Simulation summary

formula	case	theory	remark	smallest principal value of the zero-frequency dielectric tensor	second-largest principal static dielectric constant	static dielectric constant κ along the highest-permittivity principal axis
rutile TiO₂–SnO₂ with (100) superlattice ordering	3 and 1 cation planes in turn, stress-free, space group P2/m, the ideal rutile cell's axes, single domain at 0 K and fixed strain	DFT (LDA)	the same calculation in r2SCAN+rVV10 missed its lab check; functionals disagree on whether it's polar; undoped rutile TiO2 comes out much too soft	40.0	64.8	1980